We ran r2SCAN meta-GGA on La4Cu2LiZnSi4 (space group Imm2) (remark: doubtful: the cell and its end members may not have kept one structure) and found that its ΔE_mix vs. P-6m2 La₂CuZnSi₂ and P-6m2 La₂CuLiSi₂ is 3.745 meV atom⁻¹.